* Cd₂GaN₄P in Pmn2₁: DFT-LDA electron effective mass m* 0.24 mₑ
* ZnGa2SnN4 in Pmm2: mBJ electron effective mass m* 0.17 mₑ
* Al₄As₅Ga in I4̄m2: WC (remark: doubtful) electron effective mass m* 0.31 mₑ
* HgMg₃Se₂Te₂ in Cmm2: r²SCAN electron effective mass m* 0.16 mₑ
* BaBi₂Te₄ in R3̄m: vdW-DF3-opt1 electron effective mass m* 0.14 mₑ
* BiBrCa₃Cl₂ in P4/mmm: r²SCAN electron effective mass m* 0.42 mₑ
* Cl₆CsInK₂ in R3̄: vdW-DF3-opt1 electron effective mass m* 0.70 mₑ
* GeO₈Sc₄ in C2/m: r2SCAN+D3(BJ) electron effective mass m* 0.95 mₑ
* Pb₈S₃SeTe₄ in R3̄m: rev-vdW-DF2 electron effective mass m* 0.13 mₑ
* AsAuBa₂ in R3̄m: GGA-PBEsol electron effective mass m* 0.23 mₑ
* TiSi3C4 in P3m1: DFT-LDA electron effective mass m* 0.99 mₑ
* CrCu₂S₄ in I4̄2m: M11-L electron effective mass m* 1.82 mₑ
* Cl₂InK in R3̄m: GGA-PBEsol electron effective mass m* 0.63 mₑ
* MgS₂SeZn₂ in Imm2: GLLB-SC electron effective mass m* 0.21 mₑ
* MgO₂Sr in P4/nmm: r²SCAN electron effective mass m* 0.56 mₑ
* Ba₂Pd₂SeTe in C2/m: HSE electron effective mass m* 0.11 mₑ